DFT results

## InAlO3 (Cc), (010) surface, 12.3 Å film
GGA-PBE results
calculated direct band gap: 2.109 eV

## ScGaS3 (P3m1, no. 156), freestanding sheet, layer number N = 1
HSE06 hybrid DFT results
calculated direct band gap: 2.012 eV